{"formula": "surface reaction BOC(CH3)(CHC(CH3)(O))(ads) → acac(ads) + B(ads) on Cu(111)", "case": "acac: acetylacetonate", "xc": "harmonic transition-state theory on r2SCAN+rVV10//rev-vdW-DF2", "remark": "the same calculation in rev-vdW-DF2 missed its lab check on barriers", "log10 of the forward rate constant in s⁻¹ (200 °C)": -7.2, "log10 of the forward rate constant in s⁻¹ (300 °C)": -3.7, "log10 of the forward rate constant in s⁻¹ (400 °C)": -1.3, "log10 of the backward rate constant in s⁻¹ (300 °C, per site at unit coverages)": 9.1}
{"formula": "In-Ga-O in the amorphous phase (In:Ga at. ratio 1:1)", "case": "O atom (bonded to 3 In and 1 Ga; 3.60 Å from the defect) at interstitial H (charge +1; as a hydroxyl; nearest metals In at 2.6 Å, In at 2.7 Å, In at 2.7 Å, In at 3.0 Å and Ga at 3.0 Å)", "xc": "LAK on r2SCAN geometries", "remark": "such values missed their lab check; a learned potential made the glass; includes a lasting rearrangement of the glass", "quadrupole coupling C_Q of ¹⁷O [MHz]": -3.09}
{"formula": "Rh", "sg": "Fm-3m", "case": "free-standing 0.66 nm thick (111) film, 3 atomic layers, with 8 N atoms/nm² adsorbed in an ordered layer on the top face, 300 K, current along [1-21]", "xc": "RPBE on rescaled r2SCAN geometries", "remark": "not checked against measurements; functionals differ widely on its moments", "ballistic conductance per width [G₀/nm]": 11.9, "ballistic conductance per cross-sectional area [×10¹⁵ S/m²]": 1.38, "ratio to the bulk's ballistic conductance per area": 0.612, "ratio to the bulk's conductivity (at the same constant relaxation time)": 0.371, "ratio to the clean film's ballistic conductance (along the same crystal direction)": 0.698}
{"formula": "ZrIr3B4", "sg": "P63/m, No. 176", "case": "r2SCAN lattice parameters and atomic positions", "xc": "PBEsol + Boltzmann transport with a constant mean free path", "remark": "the same calculation in r2SCAN missed its lab check; so anisotropic that a polycrystal's value can lie far from the mean", "apparent carrier density from the size of the mean Hall coefficient at 295 K [×10²² cm⁻³]": 5.15, "Hall mobility at 295 K per nm of mean free path [cm²/(V s)]": 0.634}
{"formula": "a-Ga2O3", "case": "Ga atom (bonded to 5 O; 3.46 Å from the defect) at interstitial H (charge -1; as H on metal; nearest metals Ga at 1.5 Å, Ga at 1.9 Å, Ga at 2.9 Å, Ga at 3.2 Å and Ga at 3.3 Å)", "xc": "r2SCAN", "remark": "such values missed their lab check; a learned potential made the glass; usually not the lowest form at this charge", "quadrupole coupling C_Q of ⁷¹Ga [MHz]": -20.3, "field-gradient asymmetry η": 0.89}
{"formula": "Al3Sc", "sg": "Pm-3m, No. 221", "case": "Al on the Sc site (Al_{Sc})", "xc": "RPBE + dilute-defect thermodynamics", "remark": "not checked against measurements", "effective formation energy at low temperature (stoichiometric crystal) [eV]": 1.53}
{"formula": "amorphous InGaZnO4 of low density (5.24 g/cm³)", "case": "O atom (bonded to 1 In and 2 Ga; 3.00 Å from the defect) at an O vacancy holding one H (charge +1; as H on metal; the missing O was bonded to 1 In and 2 Zn; nearest metals In at 1.9 Å, Zn at 2.2 Å, Zn at 2.3 Å, Zn at 3.3 Å and In at 4.1 Å)", "xc": "r2SCAN", "remark": "such values missed their lab check; a learned potential made the glass; includes a lasting rearrangement of the glass", "quadrupole coupling C_Q of ¹⁷O [MHz]": 4.83, "field-gradient asymmetry η": 0.77}
{"formula": "Zr-alloyed anatase TiO2 with 4 Zr on the Ti sublattice per 8 formula units", "case": "single SQS, zero stress, space group P21, ideal anatase axes with a ≤ b", "xc": "LDA", "remark": "the same calculation in r2SCAN+rVV10 missed its lab check; functionals disagree on how polar it is", "soft-mode frequency along a [cm-1]": 41, "soft-mode frequency along b [cm-1]": 41, "soft-mode frequency along c [cm-1]": 306, "soft-mode share of the ionic permittivity along a": 0.21, "soft-mode share of the ionic permittivity along b": 0.21, "soft-mode share of the ionic permittivity along c": 0.10}
{"formula": "Ru(s) formation from RuCl4(g) and 2 SiH4(g) with 2 SiCl2(g) and 4 H2(g) as by-products", "xc": "rev-vdW-DF2", "remark": "this method missed its lab check, putting depositions too far uphill", "electronic reaction energy [eV]": -2.32, "reaction free energy with each gas at 1 bar (200 °C) [eV]": -4.28, "reaction free energy with each gas at 1 bar (300 °C) [eV]": -4.65, "reaction free energy with each gas at 1 bar (400 °C) [eV]": -5.03}
{"formula": "P_Se–V_Se complex with both defects in the same Se plane of free-standing monolayer 2H-WSe2", "xc": "HSE06", "remark": "such sites, shapes and spins missed their lab check", "net spin moment (charge +1) [μB]": 0.0, "distance from the P atom to its nearest neighbour, W (charge +1) [Å]": 2.38, "Bader charge of the P atom (charge +1) [e]": -0.59, "net spin moment (charge 0) [μB]": 1, "distance from the P atom to its nearest neighbour, W (charge 0) [Å]": 2.39, "Bader charge of the P atom (charge 0) [e]": -0.60}
{"formula": "AlSb", "sg": "F-43m", "case": "H on Sb's site", "xc": "DD-RSH-CAM", "remark": "spin-orbit coupling matters here, and is left out", "transition level above valence band (+2/0) [eV]": 0.47, "transition level below conduction band (+2/0) [eV]": 1.32, "transition level above valence band (0/-2) [eV]": 0.98, "transition level below conduction band (0/-2) [eV]": 0.81}
{"formula": "Ca2N", "sg": "R-3m", "case": "r2SCAN structure", "xc": "r2SCAN", "remark": "without dispersion, so weakly bound layers or chains may lie too far apart", "ballistic conductance per area (across the (0001) plane) [×10¹⁵ S/m²]": 0.0748, "ballistic conductance per area (across the (10-10) plane) [×10¹⁵ S/m²]": 0.287, "ballistic conductance per area (across the (11-20) plane) [×10¹⁵ S/m²]": 0.290, "ballistic conductance per area (across the (10-11) plane) [×10¹⁵ S/m²]": 0.285}
{"formula": "α-quartz SiO2", "sg": "P3221", "case": "interstitial C, charge +2, atom: O with 1 C at 1.28 Å and 1 Si at 1.73 Å, 1.3 Å from the defect", "xc": "PBEsol ΔSCF on r2SCAN geometries", "remark": "such values missed their lab check; metastable, as the same atoms form a lower defect", "core-level O 1s binding-energy shift (relative to the perfect crystal) [eV]": 3.68}
{"formula": "bare α-Al2O3(0001)", "case": "ordered monolayer of the carboxylic acid C7H6O2 (R-COOH → RCOO* + H*, R = phenyl, H* on a surface anion), 2.56 molecules per nm², 1 per cell", "xc": "rev-vdW-DF2", "remark": "this kind of calculation missed its lab check", "monolayer thickness (from the uncoated surface's top atom to the molecules', not counting H) [Å]": 4.1}
{"formula": "MoSi2", "sg": "I4/mmm, No. 139", "case": "C11b crystal, compressed along [110], cell otherwise free to relax", "xc": "PBEsol", "remark": "past the first instability in r2SCAN", "true compressive stress (at 16% compressive strain) [GPa]": 89.0, "true compressive stress (at 17.2% compressive strain) [GPa]": 90.1, "true compressive stress (at 17.6% compressive strain) [GPa]": 90.0, "true compressive stress (at 18% compressive strain) [GPa]": 89.4, "true compressive stress (at 18.5% compressive strain) [GPa]": 88.0, "true compressive stress (at 19% compressive strain) [GPa]": 86.1}
{"formula": "cleavage of the Ge–Si bond by aqueous HF2⁻ in the Ge(GeH3)(SiH3)(OH)-SiH3 cluster model of SiGe", "case": "reactants plus 3 explicit H2O, etchant conc. 1 M, direct non-adduct route", "xc": "LC-ωPBE-D3(BJ)/SMD//B3LYP-D4", "remark": "this method missed its lab check; the change with temperature is unreliable; rough, as its top isn't a saddle; ωB97M-V's barriers for Ge and SiGe are far above those from measured etch rates", "log10 of the Eyring rate per bond in s⁻¹ (80 °C, 1 mol/L of etchant)": -12.9}
{"formula": "anion dissociation (CFClBr2⁻ → CFClBr⁻ + Br, gas phase)", "xc": "ωB97M-V//ωB97X-D3(BJ)", "remark": "not checked against measurements", "dissociation energy at 0 K [eV]": 1.53}
{"formula": "the gas-phase reaction Si(OCH3)3(CH2CH2CH3) + Si(O)(OSiH3)3 → Si(OCH3)3(CHCH2CH3) + Si(OH)(OSiH3)3", "case": "second reactant: a molecular model of a non-bridging oxygen, which is an Si-O radical; surface modeled: silica", "xc": "ωB97M-V//ωB97X-D3(BJ)", "remark": "not checked against measurements", "reaction enthalpy at 298 K [kJ/mol]": -101.3, "Gibbs energy of reaction at 100 °C and 1 bar [kJ/mol]": -102.9, "Gibbs energy of reaction at 200 °C and 1 bar [kJ/mol]": -103.4, "Gibbs energy of reaction at 300 °C and 1 bar [kJ/mol]": -104.1, "Gibbs energy of reaction at 400 °C and 1 bar [kJ/mol]": -104.8}
{"formula": "one Cl adatom on unsupported puckered single-layer GeS", "xc": "r2SCAN+rVV10", "remark": "one charge is never the lowest in HSE06 (negative U); such values missed their lab check", "transition level above valence band (+1/0) [eV]": 0.72, "transition level below conduction band (+1/0) [eV]": 1.26, "transition level relative to the vacuum level (+1/0) [eV]": -4.62, "transition level above valence band (0/-1) [eV]": 0.80, "transition level below conduction band (0/-1) [eV]": 1.18, "transition level relative to the vacuum level (0/-1) [eV]": -4.53}
{"formula": "RuAl(110) with 6.0 Cl per nm² on its terrace", "case": "etch step *AlCl2 + *Cl → AlCl3(g) (the Al is an adatom, and takes Cl from the terrace), 1.00 nm² surface cell", "xc": "r2SCAN+rVV10", "remark": "its electronic state is in doubt; r2SCAN+rVV10's magnetism here may be an artefact", "zero-point correction to the activation barrier [eV]": -0.02, "zero-point correction to the reaction energy (to the separated products) [eV]": -0.03}
{"formula": "interstitial H in a stack of amorphous Al2O3 sandwiched between Mo(110) electrodes, with an excess of 6.2 O per nm²", "case": "in the electrode, 3.3 Å from interface 1, 8.9×10¹³ cm⁻²", "xc": "LAK", "remark": "one site in one model; not checked against measurements", "formation energy at the electrode's Fermi level (against H2 molecules) [eV]": 0.49}
{"formula": "the gas-phase dissociation WBr6 → WBr5 + Br", "xc": "B2GP-PLYP-D3(BJ)//ωB97X-D3(BJ)", "remark": "not checked against measurements", "bond dissociation energy at 0 K [eV]": 1.69}
{"formula": "wurtzite ZnO", "sg": "P63mc", "case": "interstitial Mo", "xc": "G0W0 from r2SCAN + r2SCAN relaxation energies", "remark": "a lower state may be missing; the guest may have taken a host atom's site; less sure for a partly filled d or f shell; an unsure finite-size correction; the host's gap may be too narrow; not converged with the cell's size; not checked against measurements", "transition level above valence band (+6/+5) [eV]": 0.57}
{"formula": "Re2Al", "sg": "I4/mmm, No. 139", "case": "N interstitial (N_{i})", "xc": "PBEsol + defect scattering theory", "remark": "not checked against measurements", "residual resistivity in the dilute limit (averaged over directions) [μΩ cm per at.%]": 15.2}